First-principles data

Compound  Space group  System  Functional  Remark  Result
K4Au4SnSi  C2  -  AM05  doubtful: it includes the strain energy of another functional's geometry  formation enthalpy -0.2 eV atom⁻¹
nickel (Ni)  -  +1.5% biaxial (110) strain at constant perpendicular cell length  PBEsol  -  nearest-neighbor distance averaged over all atoms 2.448 Å; shortest Ni nearest-neighbour distance 2.448 Å; d_max from Ni to its first coordination shell 2.484 Å
Pd3AuY2  P4mm, tetragonal  under uniaxial strain of +1% in the [100] direction  BEEF-vdW  -  calculated band gap 0.0 eV
C18H22P2O4  P-1, triclinic  -  HSE06+D3  -  average volume per atom 10 Å^3/atom